1. Cd4Hg2S3TeSe2 in Cm, (001) plane strained biaxially by -2.4%: HISS volume 27.0 Å³ per atom
2. LaGa6AlN8 in P-42m: r²SCAN+SOC volume 12.3 Å³ per atom